First-principles data

Cd3Na2O4 in C2/m
functional: r²SCAN shifted to the HSE06 gap
refractive index at long wavelengths: 2.07
electronic permittivity: 4.28
refractive index at 589 nm: 2.28
birefringence at long wavelengths: 0.144
birefringence at 589 nm: 0.138
onset of direct absorption at 1 per μm: 2.16 eV

TcTl2I4Br2 in C2/m
functional: r²SCAN+rVV10
electron effective mass: 1.30 electron masses